First-principles data

## Y3Ir2Pd (space group P4/mmm)
BLYP results
remark: doubtful
density of states within about 0.2 eV of the Fermi level: 0.545 states/eV per atom

## Co2Ni3Ag (space group P4/mmm)
r²SCAN results
density of states within about 0.2 eV of the Fermi level: 0.807 states/eV per atom
spin polarisation near the Fermi level: -67.63 %
largest spin moment on one atom: 2.058 μB

## Ta₄Mo₃ (space group I4/mmm, no. 139)
MS-PBEl results
density of states within about 0.2 eV of the Fermi level: 0.792 states/eV per atom

## HfZn₂Sb (space group I4̄m2, no. 119)
OFR2 results
density of states within about 0.2 eV of the Fermi level: 0.342 states/eV per atom
mean Fermi velocity: 5.704 10⁵ m/s

## BaRh₂In (space group R3̄m, no. 166)
rev-vdW-DF2 results
density of states within about 0.2 eV of the Fermi level: 0.769 states/eV per atom
mean Fermi velocity: 3.511 10⁵ m/s

## Hf2ZrAl3 (space group Cmmm), on the lattice of Hf2ZrIn3
rev-vdW-DF2 results
density of states within about 0.2 eV of the Fermi level: 0.768 states/eV per atom

## TiVAlN (space group P-6m2), on the lattice of TiTaAlN
HSE06 results
density of states within about 0.2 eV of the Fermi level: 0.532 states/eV per atom

## Ti₄N₂PSe (space group P6̄m2, no. 187)
LDA results
density of states within about 0.2 eV of the Fermi level: 0.390 states/eV per atom